- •As≡Ga2Al dangling bond with an added H, near the Al2O3/GaAs(001) interface with As termination, GaAs side of interface 2 with Al2O3 (lower GaAs(001) face, As-terminated), distance 1.0 Å: TASK (remark: one site in one model; a metastable level in HSE06; a lower structure may be missing; a nearby site is lower; a lower state of another sort isn't counted; the same calculation in HSE06 missed its lab check) defect transition level (+2/+1) above E_V of GaAs 0.65 eV
- As vacancy near the interface of pseudomorphic Al0.25Ga0.75As on GaAs(001), 5.0 angstroms inside the Al0.25Ga0.75As from interface 1, at a site with 1 Al and 3 Ga bonds: DFT (r2SCAN) (remark: one site in one model; includes a wider rearrangement of the stack; the same calculation in HSE06 missed its lab check) defect transition level (+1/-1) above E_V of GaAs 0.44 eV
- near-interface As vacancy in HfO2/GaAs(110), interface 1, upper (110) surface of GaAs adjoining HfO2: site 0.9 Å within GaAs, bonded to 3 Ga + 1 Hf: DFT (r2SCAN) (remark: one site in one model; a metastable level in HSE06; includes a wider rearrangement of the stack; not converged with the cell's size; the same calculation in HSE06 missed its lab check) defect transition level (+1/0) above E_V of GaAs 0.52 eV, defect transition level (0/-1) above E_V of GaAs 0.26 eV